Computed values

vdW-DF2 predicts that Y4In2O (#11) (biaxial ε_∥ = -1%, (001) plane) has a density of states within about 0.4 eV of the Fermi energy of 0.725 states/eV per atom.
DFT-HSE06 predicts that Nb4Mn4Ni4Zn3Ga (#215) has a density of states within about 0.4 eV of the Fermi energy of 0.312 states/eV per atom.
DFT-PBEsol predicts that Ti5CrMn6 (#71) (under 10 GPa pressure) has a density of states within about 0.4 eV of the Fermi energy of 0.873 states/eV per atom.
DFT (LDA) gives Ca6VSO7 (F-43m) (remark: doubtful: the average over energy may be far from the value at the Fermi level itself, and can even change the other way) a density of states within about 0.4 eV of the Fermi energy of 0.279 states/eV per atom.
DFT-PBEsol predicts that CaIrCoSi2 (#22) (I-4m2 atomic arrangement) has a density of states within about 0.4 eV of the Fermi energy of 0.400 states/eV per atom.
DFT-r2SCAN gives VTi2Si3C6 (#156) (uniaxially strained by -1% along [11-20]) a density of states within about 0.4 eV of the Fermi energy of 0.273 states/eV per atom, an E_strain of 1.204 meV per atom and an applied uniaxial stress (σ > 0 for tension) of -3.277 GPa.
DFT-HSE06 predicts that Pb3In2Zn2P4 (#164) has a density of states within about 0.4 eV of the Fermi energy of 0.209 states/eV per atom.
MS0 gives YCo2Si2 (Fmmm) (on the lattice of UCo2Si2) a density of states within about 0.4 eV of the Fermi energy of 0.381 states/eV per atom.
GFN1-xTB (tight binding) gives TaW3Se8 (#44) a density of states within about 0.4 eV of the Fermi energy of 0.349 states/eV per atom.
AM05 predicts that FeCo9Pt2 (#156) has a density of states within about 0.4 eV of the Fermi energy of 1.004 states/eV per atom, a spin polarisation in the vicinity of the Fermi level of -52.44 % and a largest on-site spin moment of 2.594 Bohr magnetons.
r2SCAN+SOC gives Sc5HfN5 (#12) (under 9 GPa pressure) a density of states within about 0.4 eV of the Fermi energy of 0.265 states/eV per atom.
DFT-HSE06 predicts that Sc4CSeS2 (#66) has a density of states within about 0.4 eV of the Fermi energy of 0.303 states/eV per atom.